Computed values

We ran HSE06 on r2SCAN+rVV10 geometries on Al,Ti-codoped polar orthorhombic (Pca2_1) Hf₀.₅Zr₀.₅O₂ with Al on 6.25% and Ti on 3.12% of the cation sites and compensating vacancies on 1.56% of the O sites (zero stress, single Zr₁₅Hf₁₄Al₂TiO₆₃ SQS, lowest-energy unconstrained switching path found, 32 f.u. reversed) and found that its calculated band-gap energy (at the transition state) is 4.92 eV.
We ran HSE06 on r2SCAN+rVV10 geometries on layered hexagonal phase of AlN containing beryllium at 4.17% and zirconium at 4.17% of the cation sites, constrained to stay flat (relaxed lattice parameters and positions (zero stress), one Al₄₄Be₂Zr₂N₄₈ SQS, no configurational averaging) (remark: this method missed its lab check) and found that its calculated band-gap energy (counting any defect levels) is 3.91 eV.
When polar orthorhombic (Pca21) HfO₂ with Sn on 6.25% of the cation sites ((001) film, 0% biaxial strain, Hf₃₀Sn₂O₆₄ SQS cell, homogeneous polarization switching via the tetragonal phase) is calculated with HSE06 on r2SCAN+rVV10 geometries, the calculated band-gap energy (at the transition state) is 5.90 eV.
When non-polar orthorhombic HfO₂ (space group Pbcn) co-doped with 6.25 cat.% Al and 3.12 cat.% Mo (relaxed lattice parameters and positions (zero stress), one Hf₂₉Al₂MoO₆₄ SQS, no configurational averaging) is calculated with HSE06 on r2SCAN+rVV10 geometries (remark: not checked against measurements), the calculated band-gap energy (counting any defect levels) is 3.46 eV.
We ran HSE06 on r2SCAN+rVV10 geometries on polar orthorhombic (Pca21) ZrO₂ with La on 6.25% of the cation sites and compensating vacancies on 1.56% of the O sites (polar-phase (001) in-plane lattice, ε∥ = -2%, this phase in its lowest-energy epitaxial orientation, single quasirandom Zr₃₀La₂O₆₃ supercell) (remark: not checked against measurements) and found that its calculated band-gap energy (counting any defect levels) is 4.98 eV.
When polar orthorhombic (Pca21) Hf0.5Zr0.5O2 with Ba on 3.12% of the cation sites and compensating vacancies on 1.56% of the O sites ((111) film at -2% biaxial strain, one quasi-random Zr16Hf15BaO63 cell, uniform polarization reversal with oxygen crossing the cation planes, through Pbcm) is calculated with HSE06 on r2SCAN+rVV10 geometries, the calculated band-gap energy (at the transition state) is 5.18 eV.
When tetragonal (P42/nmc) ZrO2 with Al on 12.5% of the cation sites and compensating vacancies on 3.12% of the O sites (clamped to the polar phase's (111) plane at 0% biaxial strain, in its own lowest orientation, one quasi-random Zr28Al4O62 cell) is calculated with HSE06 on r2SCAN+rVV10 geometries (remark: not checked against measurements; the tetragonal cell is distorted, and is tetragonal only on average), the calculated band-gap energy (counting any defect levels) is 5.42 eV.
We ran HSE06 on r2SCAN+rVV10 geometries on polar orthorhombic (Pca21) Hf₀.₇₅Zr₀.₂₅O₂ with Si on 3.12% of the cation sites (relaxed lattice parameters and positions (zero stress), one Hf₂₃Zr₈SiO₆₄ SQS, no configurational averaging) (remark: not checked against measurements) and found that its calculated band-gap energy (counting any defect levels) is 5.77 eV.
When polar orthorhombic (Pca21) HfO₂ with Ce on 12.5% of the cation sites ((001) film, +2% biaxial strain, Hf₂₈Ce₄O₆₄ SQS cell, homogeneous polarization switching via the tetragonal phase) is calculated with HSE06 on r2SCAN+rVV10 geometries (remark: the tetragonal structure is distorted), the calculated band-gap energy (at the transition state) is 3.88 eV.
When the planar-constrained layered hexagonal phase of Al₀.₆₇Sc₀.₃₃N with 4.17% of the cations replaced by Si and 4.17% of the anions by C (relaxed lattice parameters and positions (zero stress), one Al₃₀Sc₁₆Si₂C₂N₄₆ SQS, no configurational averaging) is calculated with DFT (PBEsol) (remark: the same calculation in HSE06 missed its lab check), the calculated band-gap energy (counting any defect levels) is 0.92 eV.
When the polar Pca2₁ phase of Hf₀.₅Zr₀.₅O₂ with 6.25 cat.% Ba and 6.25 cat.% W (relaxed lattice parameters and positions (zero stress), one Hf₁₄Zr₁₄Ba₂W₂O₆₄ SQS, no configurational averaging) is calculated with HSE06 on r2SCAN+rVV10 geometries (remark: not checked against measurements), the calculated band-gap energy (counting any defect levels) is 3.88 eV.
We ran DD-PBE0 on r2SCAN+rVV10 geometries on (Lu + F)-doped rutile TiO₂ (16-f.u. cell, 1 Ti replaced with Lu, 1 O replaced with F) (most stable of the configurations tested, unstressed, monoclinic Cm) (remark: not checked against measurements; the rutile cell can't hold a distortion that may lower it; 4f levels left out) and found that its calculated band-gap energy is 3.18 eV.
We ran HSE06 on r2SCAN+rVV10 geometries on Pca2₁ ZrO₂ with 3.12% La on cation sites and 1.56% Cl on anion sites (0 GPa, one Zr₃₁LaO₆₃Cl quasirandom supercell, spatially uniform +P to −P switching, cross-plane oxygen motion through Pbcm) and found that its calculated band-gap energy (at the transition state) is 5.23 eV.
When the polar Pca2₁ phase of HfO₂ with 6.25 cat.% Al and 6.25 cat.% Ta (polar-phase (001) in-plane lattice, ε∥ = +2%, this phase in its lowest-energy epitaxial orientation, single quasirandom Hf₂₈Al₂Ta₂O₆₄ supercell) is calculated with DFT-LDA (remark: not checked against measurements), the calculated band-gap energy (counting any defect levels) is 3.80 eV.
We ran r2SCAN+rVV10 on oxygen-deficient layered hexagonal Zn₀.₆₇Mg₀.₃₃O (no buckling allowed) with Li at a cation fraction of 8.33% compensated by vacancies at 4.17% of the oxygen positions (relaxed lattice parameters and positions (zero stress), one Zn₂₈Mg₁₆Li₄O₄₆ SQS, no configurational averaging) (remark: the same calculation in HSE06 missed its lab check) and found that its calculated band-gap energy (counting any defect levels) is 1.51 eV.
When rock salt ZnO with Ga on 8.33% of the cation sites and compensating vacancies on 4.17% of the cation sites (stress-free, one quasi-random Zn42Ga4O48 cell) is calculated with HSE06 on r2SCAN+rVV10 geometries (remark: this method missed its lab check), the calculated band-gap energy (counting any defect levels) is 2.89 eV.
When Mg and Zr co-doped wurtzite AlN (8.33% and 8.33% of cation sites, respectively) (film orientation (0001), biaxial strain -3%, one Al₄₀Mg₄Zr₄N₄₈ SQS, switching path: uniform, via layered hexagonal) is calculated with HSE06 on r2SCAN+rVV10 geometries, the calculated band-gap energy (at the transition state) is 2.97 eV.
When the polar o-phase of Hf₀.₅Zr₀.₅O₂ (Pca2₁) (polar-phase (011) in-plane lattice, ε∥ = -2%, this phase in its lowest-energy epitaxial orientation, single quasirandom Hf₁₆Zr₁₆O₆₄ supercell) is calculated with HSE06 on r2SCAN+rVV10 geometries (remark: not checked against measurements), the calculated band-gap energy is 5.70 eV.
When rocksalt-structured GaN with 16.7% of its cation sites taken by Be and 16.7% by Ge (relaxed lattice parameters and positions (zero stress), one Ga₃₂Be₈Ge₈N₄₈ SQS, no configurational averaging) is calculated with DFT-LDA (remark: the same calculation in HSE06 missed its lab check), the calculated band-gap energy (counting any defect levels) is 1.01 eV.
When zinc blende Al0.75Sc0.25N with Zn on 4.17% of the cation sites and Hf on 4.17% of the cation sites (stress-free, one quasi-random Al32Sc12Hf2Zn2N48 cell) is calculated with HSE06 on r2SCAN+rVV10 geometries (remark: this method missed its lab check), the calculated band-gap energy (counting any defect levels) is 3.39 eV.
When layered hexagonal (held flat) AlN with Sb on 4.17% of the cation sites (stress-free, one quasi-random Al46Sb2N48 cell) is calculated with r2SCAN meta-GGA (remark: the same calculation in HSE06 missed its lab check), the calculated band-gap energy (counting any defect levels) is 1.82 eV.
When the polar o-phase of HfO₂ (Pca2₁) (polar-phase (101) in-plane lattice, ε∥ = +3%, this phase in its lowest-energy epitaxial orientation) is calculated with DFT-LDA (remark: not checked against measurements), the calculated band-gap energy is 4.21 eV.
We ran HSE06 on r2SCAN+rVV10 geometries on wurtzite GaN with Gd on 33.3% of the cation sites ((0001) film at -2% biaxial strain, one quasi-random Ga32Gd16N48 cell, lowest unconstrained path found for polarization reversal in 48 formula units) (remark: 4f levels left out) and found that its calculated band-gap energy (at the transition state) is 2.96 eV.
When layered hexagonal phase of GaN containing zinc at 8.33% and hafnium at 8.33% of the cation sites, constrained to stay flat (epitaxial constraint: wurtzite-phase (0001), biaxial strain -2%, single quasirandom configuration, Ga₄₀Zn₄Hf₄N₄₈) is calculated with DFT (PBEsol) (remark: the same calculation in HSE06 missed its lab check), the calculated band-gap energy (counting any defect levels) is 1.52 eV.
We ran HSE06 on r2SCAN+rVV10 geometries on the 180-degree domain wall on (112̄0) in R3c-phase LiNbO₃ (Y-oriented 180° wall, strained biaxially by -2% normal to the polar axis) (remark: not checked against measurements) and found that its calculated band-gap energy (of a single domain, on the supercell's k-mesh) is 5.02 eV, its calculated band-gap energy (with the walls, on the supercell's k-mesh) is 4.54 eV, its E_VBM − E_VBM(single domain) is 0.09 eV and its CBM relative to the single-domain CBM is -0.39 eV.
When wurtzite ZnO with Y on 12.5% of the cation sites and compensating vacancies on 6.25% of the cation sites (stress-free, one quasi-random Zn39Y6O48 cell) is calculated with HSE06 on r2SCAN+rVV10 geometries (remark: this method missed its lab check), the calculated band-gap energy (counting any defect levels) is 2.52 eV.
We ran HSE06 on r2SCAN+rVV10 geometries on polar o-phase ZrO₂ (Pca21, No. 29) with S at an anion-site fraction of 6.25% (Zr₃₂O₆₀S₄ periodic cell, no epitaxial constraint, relaxed lattice) (remark: not checked against measurements) and found that its calculated band-gap energy (counting any defect levels) is 3.53 eV.
We ran HSE06 on r2SCAN+rVV10 geometries on non-polar orthorhombic HfO₂ (space group Pbcn) co-doped with 3.12 cat.% Sc and 3.12 cat.% V (relaxed lattice parameters and positions (zero stress), one Hf₃₀ScVO₆₄ SQS, no configurational averaging) (remark: not checked against measurements) and found that its calculated band-gap energy (counting any defect levels) is 3.62 eV.
We ran HSE06 on r2SCAN+rVV10 geometries on perovskite BaZrO3 with 1 Zr for Ba and 1 Ba vacancy in 8 formula units (lowest arrangement found, stress-free, space group Pmm2) (remark: not checked against measurements) and found that its calculated band-gap energy is 4.91 eV.
When wurtzite Al0.75Sc0.25N with C on 4.17% of the anion sites and O on 4.17% of the anion sites (stress-free, one quasi-random Al36Sc12C2N44O2 cell, uniform polarization reversal through the layered hexagonal structure) is calculated with HSE06 on r2SCAN+rVV10 geometries, the calculated band-gap energy (at the transition state) is 2.79 eV.
We ran DFT-LDA on rocksalt-structured Al₀.₆₇Sc₀.₃₃N with 8.33% of its cation sites taken by Zn and 8.33% by Si (relaxed lattice parameters and positions (zero stress), one Al₂₄Sc₁₆Si₄Zn₄N₄₈ SQS, no configurational averaging) (remark: the same calculation in HSE06 missed its lab check) and found that its calculated band-gap energy (counting any defect levels) is 0.60 eV.
We ran HSE06 on r2SCAN+rVV10 geometries on a monolayer of MgCl₂ stacked on an identically oriented ZrS₂ monolayer in the AbC AbC arrangement (atomic planes listed from the bottom, A/B/C for anions, layers strained to share one in-plane unit cell) (remark: not checked against measurements) and found that its calculated band-gap energy is 1.94 eV.